First-principles data

SevenNet-l3i5+D3(BJ) (machine-learned potential) gives Mg2Hg2Se3Te (space group P3m1) (+2% (0001) biaxial strain) a volume of 30 Å³/atom.

PBEsol predicts that Sc2AlN3 (space group C2/m) has an E_form of -1.7 eV per atom.